DFT results

| compound | space group | case | method | remark | result |
|---|---|---|---|---|---|
| Li₄NiPdAs₄ | C2/m, #12 | -0.5% (001) biaxial strain | PBEsol | - | maximum distance from Ni to its first-shell neighbors 2.727 Å; ε⊥ (normal to the (001) plane) 0.228 % |
| Fe₃PtNi₈ | Pmmm, #47 | - | PBEsol | - | maximum distance from Ni to its first-shell neighbors 2.575 Å |
| Ni3Sn2Sb2 | C2/m | +3% uniaxial strain along [001] | LDA | - | maximum distance from Ni to its first-shell neighbors 2.826 Å; mean transverse strain ε_trans -0.994 % |
| Co₄NiSi₁₀ | C2/m, #12 | uniaxial strain ∥ [010]: -1.2% | PBE | - | maximum distance from Ni to its first-shell neighbors 2.359 Å; mean transverse strain ε_trans 0.391 % |
| Fe₃Ni₂ | C2/m, #12 | -1.2% (100) biaxial strain | PBEsol | - | maximum distance from Ni to its first-shell neighbors 2.892 Å; ε⊥ (normal to the (100) plane) 1.636 % |
| FeB-type YNi | Pnma, #62 | +1.5% (100) biaxial strain | PBEsol | - | maximum distance from Ni to its first-shell neighbors 2.517 Å; ε⊥ (normal to the (100) plane) -1.869 % |
| Co₃NiSi₈ | C2/m, #12 | +0.5% (001) biaxial strain | PBEsol | - | maximum distance from Ni to its first-shell neighbors 2.336 Å; ε⊥ (normal to the (001) plane) -0.512 % |
| PtNiSi₂ | Pmn2₁, #31 | uniaxial strain ∥ [010]: +3% | PBE | - | maximum distance from Ni to its first-shell neighbors 2.899 Å; mean transverse strain ε_trans -0.997 % |
| CaHfNi4Si4 | C2/m | -2% uniaxial strain along [100] | PBEsol | - | maximum distance from Ni to its first-shell neighbors 2.318 Å; mean transverse strain ε_trans 0.782 % |
| Co₃NiC₂ | Pm, #6 | +2.4% (001) biaxial strain | PBEsol | - | maximum distance from Ni to its first-shell neighbors 1.952 Å; ε⊥ (normal to the (001) plane) -2.901 % |
| RuCoPdNi | Pmmm, #47 | -1.5% (001) biaxial strain | PBE | - | maximum distance from Ni to its first-shell neighbors 2.710 Å; ε⊥ (normal to the (001) plane) 1.449 % |
| rutile NiF2 | P42/mnm | +1.6% biaxial strain in the (001) plane | r2SCAN | doubtful | maximum distance from Ni to its first-shell neighbors 2.014 Å |
| CoNiSi₄ | C2/m, #12 | uniaxial strain ∥ [100]: -3.6% | PBEsol | - | maximum distance from Ni to its first-shell neighbors 2.335 Å; mean transverse strain ε_trans 1.031 % |
| FeNiB₂ | Pmc2₁, #26 | - | PBE | - | maximum distance from Ni to its first-shell neighbors 2.174 Å |
| PtNi₃ | C2/m, #12 | uniaxial strain ∥ [001]: +1% | PBE | - | maximum distance from Ni to its first-shell neighbors 2.627 Å; mean transverse strain ε_trans -0.299 % |
| FeCoNi₂ | Pmm2, #25 | uniaxial strain ∥ [001]: +1% | PBE | - | maximum distance from Ni to its first-shell neighbors 2.618 Å; mean transverse strain ε_trans -0.293 % |